Compound & Space group & Case & Functional & Remark & Core-level Sc 2p binding-energy shift (relative to Sc on Hf's site at charge -1) [eV] \\
\hline
monoclinic hafnium(IV) oxide & P2_1/c & Sc_Hf–S_O, charge -1, on the O site with 3 Hf at 2.04 to 2.14 Å, atom: Sc with 6 O at 2.04 to 2.58 Å and 1 S at 2.35 Å, part of the defect & PBEsol ΔSCF on r²SCAN geometries & such values missed their lab check, which had only other elements & -0.48 \\